First-principles data

When cesium tetrathioantimonate (space group Pnma, No. 62) is calculated with r2SCAN+rVV10, the K/G is 2.32, the longitudinal acoustic velocity is 2.69 km/s, the shear wave velocity is 1.41 km/s, the Debye velocity is 1.57 km/s, the characteristic Debye temperature Θ is 142 K and the glass limit of κ_lat is 0.28 W/(m·K).

When CuAu2PS4 (space group P1) is calculated with DFT (r2SCAN), the K/G is 1.65, the longitudinal acoustic velocity is 2.98 km/s, the shear wave velocity is 1.73 km/s, the Debye velocity is 1.92 km/s, the characteristic Debye temperature Θ is 209 K and the glass limit of κ_lat is 0.48 W/(m·K).

When LaY(AsO4)2 (space group I-4, No. 82) is calculated with DFT (r2SCAN), the K/G is 2.42, the longitudinal acoustic velocity is 6.37 km/s, the shear wave velocity is 3.29 km/s, the Debye velocity is 3.68 km/s, the characteristic Debye temperature Θ is 473 K and the glass limit of κ_lat is 1.3 W/(m·K).

We ran DFT (r2SCAN) on ScCoSb (space group F-43m) (remark: metallic, and in good metals electrons carry most of the heat) and found that its K/G is 1.54, its longitudinal acoustic velocity is 5.15 km/s, its shear wave velocity is 3.04 km/s, its Debye velocity is 3.37 km/s, its characteristic Debye temperature Θ is 376 K and its glass limit of κ_lat is 0.88 W/(m·K).